Pb3Bi2S6 (C2/m): theory against experiment

Density: calculated: r2SCAN+rVV10 7.1 g/cm³ | lab: 7.07 g/cm³ (xilingolite, calculated from measured cell, X-ray cell); 7.08 g/cm³ (xilingolite, monoclinic, natural mineral, measured directly)